1. MgCdTeSe (space group R3m): AFQMC on cohesion (against r2SCAN+rVV10) auxiliary-field quantum Monte Carlo correction to the cohesive energy -0.14 eV atom⁻¹
2. GdBiO3 (space group Cc): r²SCAN (remark: the magnetic order is undecided) magnetic moment per atom 0.47 μB per atom
3. Mg5VO6 (space group R-3m): r²SCAN Γ-point spin-phonon shift 31 1/cm, lowest Γ-point optical phonon frequency across both magnetic orders 107 1/cm
4. CuFeO(AsO4) (space group Pnnm): r²SCAN compression modulus 80 GPa
5. AgSn2Bi3 (space group P4/mmm): r2SCAN+rVV10 ΔEf 0.18 eV atom⁻¹
6. Pa2ZnSi2 (space group P4/mbm): r²SCAN ΔEf -0.39 eV atom⁻¹
7. Nb4Si (space group R-3), without spin polarization: r²SCAN atomic volume 16.9 Å³ per atom
8. Ba3V2O8 (space group R-3m), (11-20) surface: r²SCAN surface energy γ 0.69 J m⁻²